{"formula": "Ga2O3", "sg": "R-3", "measured": "Ga2O3 (C2/m): formation enthalpy -1080 kJ/mol (298 K)", "xc": "optB88-vdW", "remark": "doubtful: it includes the strain energy of another functional's geometry", "formation energy [eV per atom]": -2.0}
{"formula": "Co2Al3", "sg": "C2/m, No. 12", "xc": "r2SCAN", "remark": "doubtful: it includes the strain energy of another functional's geometry", "formation energy [eV per atom]": -0.3}
{"formula": "wurtzite zinc monosulfide", "sg": "P63mc, No. 186", "measured": "ZnS (phase not stated): formation enthalpy -205.6 kJ/mol (298 K)", "xc": "LDA", "remark": "doubtful: it includes the strain energy of another functional's geometry", "formation energy [eV per atom]": -0.9}
{"formula": "WMoS2O2", "case": "two-dimensional crystal", "xc": "PBEsol", "formation energy [eV per atom]": -1.4}
{"formula": "Ga2SeS", "sg": "P3m1, No. 156", "xc": "PBE+D3(BJ)", "formation energy [eV per atom]": -0.6}
{"formula": "Pt3TeS2Se3", "case": "sheet", "xc": "PET-OMat-S (machine-learned potential)", "formation energy [eV per atom]": -0.4}
{"formula": "Ge2COS", "sg": "Cc, No. 9", "xc": "MACE-MPA-0 (machine-learned potential)", "formation energy [eV per atom]": -0.2}
{"formula": "B2CS", "sg": "R3m, No. 160", "xc": "PBEsol", "formation energy [eV per atom]": -0.1}
{"formula": "Na2ReI6", "case": "two-dimensional crystal", "xc": "r2SCAN", "remark": "doubtful: it includes the strain energy of another functional's geometry", "formation energy [eV per atom]": -0.8}
{"formula": "CuO", "sg": "P42/mmc", "measured": "CuO (tenorite, C2/c): formation enthalpy -37.6 kcal/mol (298 K)", "xc": "PBEsol", "remark": "doubtful", "formation energy [eV per atom]": -0.6}
{"formula": "WSeTe", "sg": "P63mc, No. 186", "xc": "SevenNet-l3i5 (machine-learned potential)", "remark": "doubtful: it includes the strain energy of another functional's geometry", "formation energy [eV per atom]": -0.3}
{"formula": "SrHfRu4Si4", "sg": "C2/m, No. 12", "xc": "PBEsol", "formation energy [eV per atom]": -0.7}